formula, symmetry, case, method, remark, highest-frequency Γ mode without LO–TO splitting [cm^-1]
LaPbAlZrO6, "F-43m, No. 216", -, MACE-MPA-0 (machine-learned potential), without LO-TO splitting, 772
InGaB2N4, P-42m, -, GGA-PBE, without LO-TO splitting, 883
Pd3Ni3GeSi2, "P-6, No. 174", -, PET-OMat-S (machine-learned potential), without LO-TO splitting, 376
zinc-blende gallium bismide, -, P = 4 GPa, GGA-PBE, without LO-TO splitting, 192